[PET-OMAD-S (machine-learned potential)] tetragonal Zn8Si [I4/mmm]: second-order elastic constant C11 = 97.21 GPa, second-order elastic constant C12 = 126.8 GPa, second-order elastic constant C13 = 78.56 GPa, second-order elastic constant C33 = 143.9 GPa, second-order elastic constant C44 = -7.51 GPa
[MACE-MPA-0 (machine-learned potential)] tetragonal Lu2Sr2O5 [P4/mmm] (remark: doubtful: the cell is unstable against strain in DFT): second-order elastic constant C11 = 137.8 GPa, second-order elastic constant C12 = 169.1 GPa, second-order elastic constant C13 = 56.51 GPa, second-order elastic constant C33 = 126.5 GPa, second-order elastic constant C44 = 28.64 GPa
[PET-OMat-S+D3(BJ) (machine-learned potential)] rhombohedral Ta2SrBa2O8 [R-3m]: second-order elastic constant C11 = 86.17 GPa, second-order elastic constant C12 = 51.40 GPa, second-order elastic constant C13 = 61.83 GPa, second-order elastic constant C33 = 184.7 GPa, second-order elastic constant C44 = -12.52 GPa
[GGA-PBEsol] cubic MoSrBa2O6 [Fm-3m]: second-order elastic constant C11 = 241.8 GPa, second-order elastic constant C12 = 51.57 GPa, second-order elastic constant C44 = 10.37 GPa
[r²SCAN] cubic Fe7Co [Fm-3m] (remark: doubtful): second-order elastic constant C11 = 53.03 GPa, second-order elastic constant C12 = 241.2 GPa, second-order elastic constant C44 = -4.26 GPa
[SevenNet-l3i5 (machine-learned potential)] rhombohedral Mg3Au2 [R-3m]: second-order elastic constant C11 = 36.85 GPa, second-order elastic constant C12 = 31.22 GPa, second-order elastic constant C13 = 56.35 GPa, second-order elastic constant C33 = 119.6 GPa, second-order elastic constant C44 = 28.46 GPa
[PET-MAD-S 1.6 (machine-learned potential)] tetragonal AlRb3F6 [I4/mmm]: second-order elastic constant C11 = 59.43 GPa, second-order elastic constant C12 = 5.81 GPa, second-order elastic constant C13 = 31.35 GPa, second-order elastic constant C33 = 99.45 GPa, second-order elastic constant C44 = 12.28 GPa
[SevenNet-0 (machine-learned potential)] cubic Sb4SiSe8 [F-43m]: second-order elastic constant C11 = 23.10 GPa, second-order elastic constant C12 = 27.10 GPa, second-order elastic constant C44 = 1.18 GPa
[PET-MAD-S 1.6 (machine-learned potential)] Na3RbK2Bi2 [P3m1]: second-order elastic constant C11 = 7.96 GPa, second-order elastic constant C12 = 29.48 GPa, second-order elastic constant C13 = 2.98 GPa, second-order elastic constant C33 = 30.54 GPa, second-order elastic constant C44 = 1.45 GPa
[SevenNet-0 (machine-learned potential)] tetragonal SnInNiPd [P4mm]: second-order elastic constant C11 = 88.66 GPa, second-order elastic constant C12 = 97.73 GPa, second-order elastic constant C13 = 76.81 GPa, second-order elastic constant C33 = 155.5 GPa, second-order elastic constant C44 = -19.94 GPa
[PET-MAD-S 1.6 (machine-learned potential)] tetragonal Li2IrMg [I4/mmm]: second-order elastic constant C11 = 75.80 GPa, second-order elastic constant C12 = 116.4 GPa, second-order elastic constant C13 = 43.90 GPa, second-order elastic constant C33 = 76.15 GPa, second-order elastic constant C44 = 39.32 GPa
[PET-OMat-S (machine-learned potential)] trigonal Cu3ScP2 [P-3m1]: second-order elastic constant C11 = 215.6 GPa, second-order elastic constant C12 = 117.7 GPa, second-order elastic constant C13 = 74.62 GPa, second-order elastic constant C33 = 130.3 GPa, second-order elastic constant C44 = 19.72 GPa
[PET-OMAD-S (machine-learned potential)] tetragonal Cd8Mg [I4/mmm]: second-order elastic constant C11 = 64.93 GPa, second-order elastic constant C12 = 69.36 GPa, second-order elastic constant C13 = 44.51 GPa, second-order elastic constant C33 = 86.73 GPa, second-order elastic constant C44 = -0.14 GPa
[PET-OMAD-S+D3(BJ) (machine-learned potential)] tetragonal CClP [I4mm], P = 1.5 GPa: second-order elastic constant C11 = 9.61 GPa, second-order elastic constant C12 = 21.98 GPa, second-order elastic constant C13 = 7.84 GPa, second-order elastic constant C33 = 40.89 GPa, second-order elastic constant C44 = -3.65 GPa
[GGA-PBEsol] tetragonal Pb3BaS4 [P4/mmm] (remark: doubtful: the cell is unstable against strain in DFT): second-order elastic constant C11 = 94.60 GPa, second-order elastic constant C12 = 56.92 GPa, second-order elastic constant C13 = 16.08 GPa, second-order elastic constant C33 = 129.1 GPa, second-order elastic constant C44 = -15.53 GPa, arithmetic mean of the Voigt and Reuss shear moduli = 20.70 GPa
[GGA-PBEsol] cubic AuCo7 [Fm-3m], fixed Co7Cu cell (remark: doubtful: two programs disagree under PBEsol): second-order elastic constant C11 = 405.0 GPa, second-order elastic constant C12 = 264.7 GPa, VRH Poisson's ratio = 0.316
[PET-OMat-S (machine-learned potential)] trigonal Sn6Ag5Au [P-3m1]: second-order elastic constant C11 = 58.50 GPa, second-order elastic constant C12 = 67.28 GPa, second-order elastic constant C13 = 42.49 GPa, second-order elastic constant C33 = 92.57 GPa, second-order elastic constant C44 = 18.53 GPa
[MACE-MPA-0 (machine-learned potential)] tetragonal Zn4Pd3Mn [P4/mmm]: second-order elastic constant C11 = 116.7 GPa, second-order elastic constant C12 = 119.3 GPa, second-order elastic constant C13 = 112.5 GPa, second-order elastic constant C33 = 135.5 GPa, second-order elastic constant C44 = 76.74 GPa
[SevenNet-0 (machine-learned potential)] Zr4TiZn5 [P4/mmm]: second-order elastic constant C11 = 94.36 GPa, second-order elastic constant C12 = 102.4 GPa, second-order elastic constant C13 = 105.8 GPa, second-order elastic constant C33 = 114.9 GPa, second-order elastic constant C44 = 28.40 GPa
[PET-OMat-S (machine-learned potential)] trigonal SnZn2Fe3 [P-3m1]: second-order elastic constant C11 = 140.7 GPa, second-order elastic constant C12 = 46.01 GPa, second-order elastic constant C13 = 10.45 GPa, second-order elastic constant C33 = 124.1 GPa, second-order elastic constant C44 = 1.55 GPa
[SevenNet-l3i5 (machine-learned potential)] Y6In3O2 [I4/mmm]: second-order elastic constant C11 = 121.3 GPa, second-order elastic constant C12 = 77.24 GPa, second-order elastic constant C13 = 47.20 GPa, second-order elastic constant C33 = 101.0 GPa, second-order elastic constant C44 = -6.64 GPa
[MACE-MPA-0 (machine-learned potential)] cubic CoTi7 [Pm-3]: second-order elastic constant C11 = 137.1 GPa, second-order elastic constant C12 = 109.5 GPa, second-order elastic constant C44 = -3.00 GPa
[GGA-PBEsol] tetragonal La [I4/mmm] (remark: doubtful: the cell is unstable against strain in DFT): second-order elastic constant C11 = 23.42 GPa, second-order elastic constant C12 = 49.44 GPa, second-order elastic constant C13 = 14.46 GPa, second-order elastic constant C33 = 47.59 GPa, second-order elastic constant C44 = 15.70 GPa
[PET-OMAD-S (machine-learned potential)] tetragonal AlAuCu2 [P4/mmm]: second-order elastic constant C11 = 131.5 GPa, second-order elastic constant C12 = 133.3 GPa, second-order elastic constant C13 = 128.7 GPa, second-order elastic constant C33 = 195.5 GPa, second-order elastic constant C44 = 77.23 GPa